First-principles data

Task: estimate the HSE06 result for a Cu atom occupying a Ti lattice site in anatase TiO2 (M_tot = 3 μ_B at q = 0, M_tot = 2 μ_B at q = -1) (remark: the same atoms are lower as another defect; the host itself traps this carrier about as well).
Answer: transition level above valence band (0/-1) 0.83 eV and transition level below conduction band (0/-1) 2.85 eV

Q: What does DD-r2SCAN give for S on C's site next to a vacancy of C in 4H-SiC [P63mc] (in its lowest form at each charge) (remark: its two charges lie on unlike sites or axes; not checked against measurements)?
A: The transition level above valence band (+1/0) is 1.86 eV, the pressure coefficient of the transition level's height above the valence band (+1/0) is 5 meV/GPa and the pressure coefficient of the transition level's depth below the conduction band (+1/0) is -2 meV/GPa.

Q: What does r2SCAN give for an In vacancy defect next to a Ga-on-Zn antisite defect in InGaZnO4 [P2/m] (ordered cation arrangement, at the In site with 6 O nearest neighbours, mean distance 2.19 Å, net magnetization 1 μB in charge state -1 and 0 μB in charge state -2) (remark: this method missed its lab check)?
A: The transition level above valence band (-1/-2) is 0.45 eV and the transition level below conduction band (-1/-2) is 1.34 eV.

Q: What does HISS give for Cd on Sn's site in rutile SnO2 [P42/mnm] (net spin 3 μB at charge +1 and 2 μB at charge 0, in a metastable form at charge 0) (remark: this method missed its lab check)?
A: The transition level above valence band (+1/0) is 0.81 eV and the transition level below conduction band (+1/0) is 3.24 eV.

Q: What does r2SCAN give for Ti on Al's site next to interstitial H in wurtzite AlN [P63mc] (net spin 1 μB at charge +1 and 0 μB at charge 0, in a metastable form at charge +1) (remark: one charge is never the lowest (negative U); this method missed its lab check)?
A: The transition level above valence band (+1/0) is 0.80 eV and the transition level below conduction band (+1/0) is 4.11 eV.

Task: estimate the r2SCAN result for Bi on a lattice site next to Bi on a lattice site in diamond-cubic Ge (lowest-energy structure taken separately for each charge) (remark: the pair may not be bound).
Answer: transition level above valence band (+2/0) 0.25 eV, pressure coefficient of the transition level's height above the valence band (+2/0) -12 meV/GPa and pressure coefficient of the transition level's depth below the conduction band (+2/0) 58 meV/GPa

Q: What does DD-RSH-CAM give for Sn on As's site in Al4Sb3As [P-43m] (an ordered alloy) (remark: spin-orbit coupling matters here, and is left out; this method missed its lab check)?
A: The transition level above valence band (0/-1) is 0.34 eV and the transition level below conduction band (0/-1) is 1.13 eV.

Task: estimate the HISS result for a Pt interstitial defect in α-Al2O3 [R-3c] (total magnetic moment 0 μB for q = 0 and 1 μB for q = -1, metastable configuration at q = 0) (remark: one charge is never the lowest (negative U); this method missed its lab check).
Answer: transition level above valence band (0/-1) 7.36 eV and transition level below conduction band (0/-1) 2.09 eV

Q: What does DD-RSH-CAM give for a Rh atom occupying an In lattice site in InAl3As4 [P-43m] (alloy with ordered site occupancies) (remark: less sure for a partly filled d or f shell)?
A: The transition level above valence band (+1/0) is 0.57 eV, the transition level below conduction band (+1/0) is 1.68 eV, the transition level above valence band (0/-1) is 0.81 eV and the transition level below conduction band (0/-1) is 1.45 eV.

Task: estimate the r2SCAN result for an O vacancy defect next to an In atom occupying a Hf lattice site in baddeleyite-type HfO2 (lowest-energy structure taken separately for each charge) (remark: not checked against measurements).
Answer: transition level above valence band (+1/-1) 2.74 eV, pressure coefficient of the transition level's height above the valence band (+1/-1) -1 meV/GPa and pressure coefficient of the transition level's depth below the conduction band (+1/-1) 6 meV/GPa

Q: What does DD-r2SCAN give for a H interstitial defect next to a C atom occupying a N lattice site in β-Si3N4 [P63/m] (nitrogen site having 3 silicon neighbours, mean distance 1.74 Å, excess of spin-up over spin-down worth 1 μB at charge -1 and 0 μB at charge -2, charge -1 relaxed to a metastable form) (remark: one charge is never the lowest (negative U); the pair isn't bound at some charges)?
A: The transition level above valence band (-1/-2) is 3.84 eV and the transition level below conduction band (-1/-2) is 3.11 eV.

Task: estimate the r2SCAN with HSE06 band edges result for a Sb atom occupying a Se lattice site in MgZn3Se4 [P-43m] (alloy with ordered site occupancies) (remark: a charge may not be stable; an unsure finite-size correction; the host's gap may be too narrow; this method missed its lab check).
Answer: transition level above valence band (+4/+3) 0.06 eV and transition level below conduction band (+4/+3) 2.58 eV

Task: estimate the HSE06 result for a Hg atom occupying a Mg lattice site in MgO [Fm-3m] (M_tot = 1 μ_B at q = +1, M_tot = 0 μ_B at q = 0).
Answer: transition level above valence band (+1/0) 1.01 eV and transition level below conduction band (+1/0) 5.53 eV

Q: What does DD-RSH-CAM give for a K atom occupying a Zr lattice site in HfZrO4 [Cmmm]?
A: The transition level above valence band (+1/0) is 1.76 eV, the transition level below conduction band (+1/0) is 4.76 eV, the transition level above valence band (0/-2) is 1.82 eV, the transition level below conduction band (0/-2) is 4.70 eV, the transition level above valence band (-2/-3) is 1.88 eV and the transition level below conduction band (-2/-3) is 4.64 eV.

Q: What does G0W0 from r2SCAN + r2SCAN relaxation energies give for Mn on Nb's site in ferroelectric LiNbO3 [R3c] (remark: less sure for a partly filled d or f shell; a charge may not be stable; the host's gap is unsure; a doubtful quasiparticle; not converged with the cell's size; not checked against measurements)?
A: The transition level above valence band (+2/+1) is 1.07 eV.

Q: What does HISS give for a vacancy of O next to interstitial H in alpha-quartz SiO2 [P3221] (net spin 1 μB at charge 0 and 0 μB at charge -1, in a metastable form at charge 0) (remark: one charge is never the lowest (negative U); this method missed its lab check)?
A: The transition level above valence band (0/-1) is 5.94 eV and the transition level below conduction band (0/-1) is 3.04 eV.

Q: What does r2SCAN give for a Fe atom occupying a Ga lattice site next to a F atom occupying an O lattice site in monoclinic Ga2O3 (lowest-energy structure taken separately for each charge) (remark: the pair may not be bound; not checked against measurements)?
A: The transition level above valence band (+2/+1) is 0.18 eV, the pressure coefficient of the transition level's height above the valence band (+2/+1) is 15 meV/GPa and the pressure coefficient of the transition level's depth below the conduction band (+2/+1) is 30 meV/GPa.

Q: What does r2SCAN give for an extra Mo atom in densified amorphous SiO2 (mean over cells' lowest sites) (remark: not checked against measurements; the glass is a bond-switching model)?
A: The transition level above valence band (+3/+2) is 1.28 eV, the transition level above valence band (+2/+1) is 2.69 eV and the transition level above valence band (+1/0) is 3.62 eV.

Task: estimate the r2SCAN result for a Na atom occupying a Zn lattice site next to a Cu atom occupying a Zn lattice site in wurtzite ZnO (lowest-energy structure taken separately for each charge) (remark: not checked against measurements).
Answer: transition level above valence band (0/-1) 0.46 eV, pressure coefficient of the transition level's height above the valence band (0/-1) -1 meV/GPa and pressure coefficient of the transition level's depth below the conduction band (0/-1) 11 meV/GPa

Q: What does r2SCAN give for Ir interstitial in a-La2O3 (cell average, taking the minimum-energy configuration from each cell) (remark: not checked against measurements; a learned potential made the glass)?
A: The transition level above valence band (+3/+2) is 1.30 eV and the transition level above valence band (+2/+1) is 1.78 eV.

Q: What does r2SCAN give for N on O's site next to N on O's site in monoclinic ZrO2 [P21/c] (in its lowest form at each charge) (remark: not checked against measurements)?
A: The transition level above valence band (+4/+3) is 0.85 eV, the pressure coefficient of the transition level's height above the valence band (+4/+3) is -19 meV/GPa and the pressure coefficient of the transition level's depth below the conduction band (+4/+3) is 19 meV/GPa.

Task: estimate the HSE06 result for B on Be's site in wurtzite BeO [P63mc] (net spin 0 μB at charge -3 and 1 μB at charge -4, in a metastable form at charge -4) (remark: the same atoms are lower as another defect; an unsure charge correction).
Answer: transition level above valence band (-3/-4) 9.22 eV and transition level below conduction band (-3/-4) 0.34 eV

Task: estimate the DD-RSH-CAM result for a Nb atom occupying a Sr lattice site in cubic SrTiO3 (remark: less sure for a partly filled d or f shell).
Answer: transition level above valence band (+3/+2) 3.05 eV, transition level below conduction band (+3/+2) 1.22 eV, transition level above valence band (+2/+1) 3.71 eV and transition level below conduction band (+2/+1) 0.56 eV

Q: What does r2SCAN give for a Sb vacancy defect next to a Zn atom occupying a Ga lattice site in zinc-blende GaSb (lowest-energy structure taken separately for each charge) (remark: one charge would lose its carrier to a band; not checked against measurements)?
A: The transition level above valence band (+2/0) is -0.15 eV, the pressure coefficient of the transition level's height above the valence band (+2/0) is -133 meV/GPa and the pressure coefficient of the transition level's depth below the conduction band (+2/0) is 274 meV/GPa.